[DFT (r2SCAN)] AsLiScSi in P4/nmm: average volume per atom = 17.0 Å³/atom
[r2SCAN+D4] titanium selenide (Ti5Se8) in C2/m: average volume per atom = 20.7 Å³/atom